Simulation summary

| compound | system | method | remark | location of the 5th of 5 maxima in the O K-edge absorption cross-section [eV] |
|---|---|---|---|---|
| a-In-Ga-O (cation ratio In:Ga = 2:1) | O atom (neighbours Ga at 1.88 Å (which has 4 O), In at 2.09 Å (5 O), In at 2.13 Å (5 O); 2.59 Å from the defect) at an O vacancy (charge +2; the missing O was bonded to 4 In; nearest metals In at 2.1 Å, In at 2.2 Å, In at 2.4 Å, In at 2.7 Å and In at 3.2 Å), broadened by 1 eV, energy scale aligned to the experimental peak of ZnO | r²SCAN with a full core hole | such values missed their lab check; a learned potential made the glass | 545.0 |
| InGaZnO4 (amorphous, low density, 5.53 g/cm³) | O atom (neighbours Zn at 1.90 Å (which has 4 O), Ga at 1.96 Å (6 O), In at 2.09 Å (6 O)), quenched, defect-free, sample ID 7, 1 eV broadening applied, energy calibrant: measured ZnO peak | LAK with a full core hole on r²SCAN geometries | such values missed their lab check; a learned potential made the glass | 545.9 |
| amorphous Ga-Zn oxide (Ga:Zn = 5:1) | O atom (neighbours Ga at 1.94 Å (which has 3 O), Zn at 2.01 Å (4 O), Ga at 2.03 Å (4 O), Ga at 2.05 Å (5 O); 2.3 Å from the defect) at an O vacancy (charge 0; the missing O was bonded to 3 Ga; nearest metals Ga at 1.5 Å, Ga at 1.6 Å, Ga at 2.1 Å, Ga at 3.6 Å and Ga at 3.7 Å), 1 eV broadening, energy scale calibrated to ZnO's measured peak | r²SCAN with a full core hole | such values missed their lab check; a learned potential made the glass | 545.5 |